HSE03 predicts that S3SeSr4 [Pm-3m, #221] has a calculated E_gap of 3.12 eV.
PBE gives Ge3W5 [P63/mcm, #193] a density of states N(E) averaged over approximately EF ± 0.4 eV of 0.684 states/eV per atom.
r²SCAN gives Ba3CaO12Ti4 [Im-3m, #229] (remark: doubtful) a directionally averaged hole effective mass (harmonic mean) of 1.190 m_0.
HSE03 predicts that Sb on the Ge site in Ca6GeO2Sn [Fm-3m, #225] (substituted fraction x = 1/4) has a cell spin magnetic moment of 1 μ_B and a largest atomic spin magnetic moment of 0.028 μ_B.
HSE06@PBE predicts that the (010) surface of In2AlP3 [Cc] (3.5 Å film) has an ionization energy of 6.01 eV.
HSE06 predicts that a (100)-oriented S2Se2TeZn5 surface [I-4m2, #119] (thickness t = 8.1 Å) has an ionization energy of 5.84 eV.
PBE predicts that Sn on the Ga site (next to 4 P) in GaInPSb [P3m1, #156] (25% Sn doping) has a lattice constant a of 4.386 angstrom, a lattice constant c of 14.06 angstrom, a mean distance between the dopant and its 4 nearest neighbours of 2.601 angstrom and a change in average atomic volume of 3.751 %.
PBE gives a (0001)-oriented β-silicon nitride surface (thickness t = 4.4 Å) a surface energy per unit area of 2.78 J/m^2. Experiment gives Si3N4 (phase not stated) a mean surface energy of 1.8 J/m² (clean powder).
PET-MAD-S 1.6 (machine-learned potential) predicts that Cd3SSe2 [Immm, #71] has an enthalpy of formation of -0.68 eV/atom.
WC gives a two-dimensional (2D) nanosheet of triarsenic acid [P-1, #2] (number of layers: 2) a calculated E_gap of 3.24 eV.
PET-OMat-S+D3(BJ) (machine-learned potential) predicts that Hf3SSe5 [P31m, #157] has a bulk modulus B0 of 40 GPa.
PBE gives a (11-20)-oriented CIn2Te surface [R3m, #160] (thickness t = 8.0 Å) a calculated E_gap of 0.64 eV.